| Compound | Space group | Case | Functional | Remark | Result |
|---|---|---|---|---|---|
| Ag8B3C | Pm-3m | - | PBEsol | - | DOS within ~0.4 eV of EF 0.440 states/eV per atom |
| K2H2S | C2/c | - | MACE-MPA-0 (machine-learned potential) | - | lowest optical-branch frequency at the BZ center (negative for an imaginary mode) -172.2 cm-1 |
| NiGe | P2_13 | on the lattice of RhGe | r²SCAN | doubtful: the average over energy may be far from the value at the Fermi level itself, and can even change the other way | DOS within ~0.2 eV of EF 0.470 states/eV per atom |
| RuNi2Al3 | P4/mmm | - | SOGGA | - | atomic volume 12.2 Å^3/atom |